Compound; Space group; Case; Method; Remark; Result
MgGeN2; I-42d, tetragonal; -; r²SCAN; -; electron effective mass 0.25 electron masses
(010)-oriented ZnGaSnSb3 surface; Imm2, orthorhombic; t_film = 8.9 Å; LDA; -; ionization energy 4.62 eV
La2Rh4AgSn3; C222; Pb substituting for Sn (8-fold site), 1 in 9; HSE06; -; substitution energy 0.58 eV
NbNi7; P-6m2; neutral Nb-on-Ni antisite (site 3 of 3), 24-atom cell, Nb-rich; r²SCAN+SOC; doubtful: it includes the strain energy of another functional's geometry; formation energy 0.25 eV
FeNiAs; P31m, trigonal; Va_Fe^0, 27-atom supercell, referenced to the pure elements; HSE06; "not the ground state; doubtful: it includes the strain energy of another functional's geometry"; formation energy 0.04 eV
H6 Hf1 K2; No. 189; Rb substitutional on K, 25% Rb substitution; DD-PBE0; -; "calculated widest gap near the Fermi level 5.783 eV; calculated gap between filled and empty levels 5.783 eV"
(100)-oriented ScZr2In3 surface; Cmmm, orthorhombic; t_film = 13.2 Å; r²SCAN; -; surface energy 1.23 J/m²
Pd5InGe; P4/mmm, tetragonal; -; r²SCAN+rVV10; -; density of states within about 0.4 eV of the Fermi level 0.353 states/eV per atom
PdSnS4; P2/m, monoclinic; two-dimensional structure, layer count 1; HSE06+D3; -; ionization energy 6.93 eV
PdF4; Fdd2; (100) surface, 11.5 Å film; GGA-PBEsol; -; electron affinity 8.65 eV
Ta2NbGa2; P4/mbm, tetragonal; -; SevenNet-l3i5 (machine-learned potential); -; bulk modulus 184 GPa
PtPd8; I4/mmm, tetragonal; Va_Pd^0 (next to 10 Pd and 2 Pt), Pd-rich environment, 27 atoms per supercell; HSE06; doubtful: it includes the strain energy of another functional's geometry; formation energy 1.28 eV